First-principles data

orthorhombic RuB2, geometry optimized at the r²SCAN level, axis convention a < c < b / HSE06 + Boltzmann transport with a constant mean free path (remark: not checked against measurements) / three-axis average of the transverse orbital MR at a field-mean free path product of 100 T nm 0.42 % / three-axis average of the transverse orbital MR at a field-mean free path product of 1000 T nm 22 % / relative resistivity change from orbital motion in a longitudinal magnetic field, averaged over three axes at Bℓ = 100 T nm 0.066 % / relative resistivity change from orbital motion in a longitudinal magnetic field, averaged over three axes at Bℓ = 1000 T nm 2.1 %
ScPd [Pm-3m], r2SCAN structure / HSE06 + Boltzmann transport with a constant mean free path (remark: not checked against measurements) / three-axis average of the transverse orbital MR at a field-mean free path product of 100 T nm 0.46 % / three-axis average of the transverse orbital MR at a field-mean free path product of 1000 T nm 14 % / relative resistivity change from orbital motion in a longitudinal magnetic field, averaged over three axes at Bℓ = 100 T nm 0.30 % / relative resistivity change from orbital motion in a longitudinal magnetic field, averaged over three axes at Bℓ = 1000 T nm 8.6 %
cubic Ba-Bi compound BaBi3 [Pm-3m], cell and coordinates from the r²SCAN meta-GGA / PBEsol + Boltzmann transport with a constant mean free path (remark: not checked against measurements; without dispersion, so weakly bound layers or chains may lie too far apart; the lattice has imaginary phonons at 295 K in one or more functionals) / three-axis average of the transverse orbital MR at a field-mean free path product of 100 T nm 2.0 % / three-axis average of the transverse orbital MR at a field-mean free path product of 1000 T nm 45 % / relative resistivity change from orbital motion in a longitudinal magnetic field, averaged over three axes at Bℓ = 100 T nm 0.82 % / relative resistivity change from orbital motion in a longitudinal magnetic field, averaged over three axes at Bℓ = 1000 T nm 14 %
PtSn4-type IrSn4, relaxed using the r2SCAN functional, c the shortest axis and b the longest / r2SCAN + SOC + Boltzmann transport with a constant mean free path (remark: not checked against measurements) / three-axis average of the transverse orbital MR at a field-mean free path product of 100 T nm 2.2 % / three-axis average of the transverse orbital MR at a field-mean free path product of 1000 T nm 58 % / relative resistivity change from orbital motion in a longitudinal magnetic field, averaged over three axes at Bℓ = 100 T nm 1.1 % / relative resistivity change from orbital motion in a longitudinal magnetic field, averaged over three axes at Bℓ = 1000 T nm 23 %
L10 VRh, cell and coordinates from the r²SCAN meta-GGA / r2SCAN + SOC + Boltzmann transport with a constant mean free path (remark: not checked against measurements; the lattice has imaginary phonons at 295 K in one or more functionals) / three-axis average of the transverse orbital MR at a field-mean free path product of 100 T nm 0.35 % / three-axis average of the transverse orbital MR at a field-mean free path product of 1000 T nm 11 % / relative resistivity change from orbital motion in a longitudinal magnetic field, averaged over three axes at Bℓ = 100 T nm 0.14 % / relative resistivity change from orbital motion in a longitudinal magnetic field, averaged over three axes at Bℓ = 1000 T nm 4.6 %
orthorhombic La2Ir3Ge5 (lanthanum iridium germanide) [Ibam], relaxed using the r2SCAN functional, c the shortest axis and b the longest / LAK + Boltzmann transport with a constant mean free path (remark: not checked against measurements) / three-axis average of the transverse orbital MR at a field-mean free path product of 100 T nm 5.5 % / three-axis average of the transverse orbital MR at a field-mean free path product of 1000 T nm 100 % / relative resistivity change from orbital motion in a longitudinal magnetic field, averaged over three axes at Bℓ = 100 T nm 2.3 % / relative resistivity change from orbital motion in a longitudinal magnetic field, averaged over three axes at Bℓ = 1000 T nm 28 %
orthorhombic Sr2PbGe2 (strontium lead germanide) [Cmmm], geometry optimized at the r²SCAN level, axis convention a < c < b / LAK + Boltzmann transport with a constant mean free path (remark: not checked against measurements) / three-axis average of the transverse orbital MR at a field-mean free path product of 100 T nm 1.8 % / three-axis average of the transverse orbital MR at a field-mean free path product of 1000 T nm 45 % / relative resistivity change from orbital motion in a longitudinal magnetic field, averaged over three axes at Bℓ = 100 T nm 0.40 % / relative resistivity change from orbital motion in a longitudinal magnetic field, averaged over three axes at Bℓ = 1000 T nm 7.3 %
tetragonal W2N (tungsten nitride) [I4_1/amd], cell and coordinates from the r²SCAN meta-GGA / HSE06 + Boltzmann transport with a constant mean free path (remark: not checked against measurements; the lattice has imaginary phonons at 295 K in one or more functionals) / three-axis average of the transverse orbital MR at a field-mean free path product of 100 T nm 0.97 % / three-axis average of the transverse orbital MR at a field-mean free path product of 1000 T nm 36 % / relative resistivity change from orbital motion in a longitudinal magnetic field, averaged over three axes at Bℓ = 100 T nm 0.46 % / relative resistivity change from orbital motion in a longitudinal magnetic field, averaged over three axes at Bℓ = 1000 T nm 15 %
hexagonal La-Rh-In compound LaRhIn [P-62m], cell and coordinates from the r²SCAN meta-GGA / HSE06 + Boltzmann transport with a constant mean free path (remark: not checked against measurements) / three-axis average of the transverse orbital MR at a field-mean free path product of 100 T nm 2.8 % / three-axis average of the transverse orbital MR at a field-mean free path product of 1000 T nm 65 % / relative resistivity change from orbital motion in a longitudinal magnetic field, averaged over three axes at Bℓ = 100 T nm 1.5 % / relative resistivity change from orbital motion in a longitudinal magnetic field, averaged over three axes at Bℓ = 1000 T nm 29 %
Li8Pb3 [R-3m], r2SCAN structure / r2SCAN + Boltzmann transport with a constant mean free path (remark: not checked against measurements) / three-axis average of the transverse orbital MR at a field-mean free path product of 100 T nm 1.7 % / three-axis average of the transverse orbital MR at a field-mean free path product of 1000 T nm 51 % / relative resistivity change from orbital motion in a longitudinal magnetic field, averaged over three axes at Bℓ = 100 T nm 0.68 % / relative resistivity change from orbital motion in a longitudinal magnetic field, averaged over three axes at Bℓ = 1000 T nm 25 %
ScRu3C [Pm-3m], r2SCAN structure / HSE06 + Boltzmann transport with a constant mean free path (remark: not checked against measurements) / three-axis average of the transverse orbital MR at a field-mean free path product of 100 T nm 0.41 % / three-axis average of the transverse orbital MR at a field-mean free path product of 1000 T nm 23 % / relative resistivity change from orbital motion in a longitudinal magnetic field, averaged over three axes at Bℓ = 100 T nm 0.040 % / relative resistivity change from orbital motion in a longitudinal magnetic field, averaged over three axes at Bℓ = 1000 T nm 0.83 %
monoclinic La-Ni-Ga compound La3Ni4Ga2 [C2/m], r2SCAN-relaxed structure, b < c < a / PBEsol + Boltzmann transport with a constant mean free path (remark: not checked against measurements) / three-axis average of the transverse orbital MR at a field-mean free path product of 100 T nm 3.0 % / three-axis average of the transverse orbital MR at a field-mean free path product of 1000 T nm 69 % / relative resistivity change from orbital motion in a longitudinal magnetic field, averaged over three axes at Bℓ = 100 T nm 1.6 % / relative resistivity change from orbital motion in a longitudinal magnetic field, averaged over three axes at Bℓ = 1000 T nm 31 %
L12 Mg3In [Pm-3m], r2SCAN structure / LAK + Boltzmann transport with a constant mean free path (remark: not checked against measurements) / three-axis average of the transverse orbital MR at a field-mean free path product of 100 T nm 2.4 % / three-axis average of the transverse orbital MR at a field-mean free path product of 1000 T nm 47 % / relative resistivity change from orbital motion in a longitudinal magnetic field, averaged over three axes at Bℓ = 100 T nm 1.7 % / relative resistivity change from orbital motion in a longitudinal magnetic field, averaged over three axes at Bℓ = 1000 T nm 29 %
hexagonal ScRu6P4 (scandium ruthenium phosphide) [P-6m2], cell and coordinates from the r²SCAN meta-GGA / r2SCAN + SOC + Boltzmann transport with a constant mean free path (remark: not checked against measurements) / three-axis average of the transverse orbital MR at a field-mean free path product of 100 T nm 1.3 % / three-axis average of the transverse orbital MR at a field-mean free path product of 1000 T nm 46 % / relative resistivity change from orbital motion in a longitudinal magnetic field, averaged over three axes at Bℓ = 100 T nm 0.72 % / relative resistivity change from orbital motion in a longitudinal magnetic field, averaged over three axes at Bℓ = 1000 T nm 24 %
hexagonal La2RhSi3 (lanthanum rhodium silicide) [P6/mmm], cell and coordinates from the r²SCAN meta-GGA / LAK + Boltzmann transport with a constant mean free path (remark: not checked against measurements) / three-axis average of the transverse orbital MR at a field-mean free path product of 100 T nm 4.7 % / three-axis average of the transverse orbital MR at a field-mean free path product of 1000 T nm 99 % / relative resistivity change from orbital motion in a longitudinal magnetic field, averaged over three axes at Bℓ = 100 T nm 2.7 % / relative resistivity change from orbital motion in a longitudinal magnetic field, averaged over three axes at Bℓ = 1000 T nm 35 %
BaIrIn2 [Cmcm], r2SCAN structure, axes a < c < b / HSE06 + Boltzmann transport with a constant mean free path (remark: not checked against measurements) / three-axis average of the transverse orbital MR at a field-mean free path product of 100 T nm 2.7 % / three-axis average of the transverse orbital MR at a field-mean free path product of 1000 T nm 61 % / relative resistivity change from orbital motion in a longitudinal magnetic field, averaged over three axes at Bℓ = 100 T nm 1.0 % / relative resistivity change from orbital motion in a longitudinal magnetic field, averaged over three axes at Bℓ = 1000 T nm 17 %